Computed values

PBEsol predicts that NiAl (CsCl structure) Σ3 (112)[1-10] STGB containing P substituted for Al (1.24 solute atoms per nm²) (remark: not checked against measurements) has a lowest segregation energy relative to the same kind of site in bulk NiAl (negative if bound) of -0.36 eV.